formula; space group; system; functional; E_f [eV]
La3PdSn3Ge2; P31m, #157; neutral Pd on the Ge site (Pd_Ge), 27-atom cell, from the pure elements; r2SCAN+D3(BJ)-ATM; -0.76